First-principles data

crystal  space group  case  method  remark  avg. 1NN shell distance (Pb site) [Å]
Pb₃Si₄C₂Ge₅  No. 160  in the unit cell of Sn₃Si₄C₂Ge₅  DFT (r2SCAN)  doubtful: the result may have an error that comes from the set-up or the analysis  2.457